Simulation summary

Crystal  System  Method  Remark  Result
surface reaction AlClI₃_ads → AlI₃_ads + Cl_ads on CoAl(110), Al/Co termination  -  r²SCAN+rVV10//rev-vdW-DF2  this method puts whole depositions too far uphill; an adsorbate has partly split; the slab's lower magnetic state isn't used  energy change of the surface reaction, each species adsorbed on its own -1.15 eV
the reaction CH* → C* + H* on Si-terminated Mo5Si3(110)  -  optB88-vdW//rev-vdW-DF2  not checked against measurements  energy change of the surface reaction, each species adsorbed on its own 0.63 eV
NH₂/NH-terminated amorphous Si₃N₄ (4.3 NH₂/nm², 4.3 NH/nm²)  reaction APTES → C9H22NO3Si* + H* (by N-H scission, opening one of the surface's Si-N bonds; APTES = (3-aminopropyl)triethoxysilane), 1.16 nm² of surface per supercell  ωB97M-V//r²SCAN+rVV10  not checked against measurements; its edge-sharing tetrahedra may be unusually reactive; one patch of a glass that a learned potential made; the slab has a lower form  ΔE, separated reactants → adsorbed products, annealed surface -1.28 eV
Ru(0001) (clean surface)  reaction [CH3S]* + Ru(tmm)(CO)3 → [CH3S]Ru(tmm)(CO)2* + CO (Ru(tmm)(CO)3 = tricarbonyl(trimethylenemethane)ruthenium) at a full inhibitor layer of methanethiol (bound by MeSH → CH3S* + ½ H2; 6.3 per nm²), less one molecule per cell,, 1.57 nm² of surface per supercell  rev-vdW-DF2//r²SCAN+rVV10  not checked against measurements; a spectator ligand has slipped on or left its metal; the separated products may be too high  ΔEr for non-interacting reactants going to non-interacting products 0.91 eV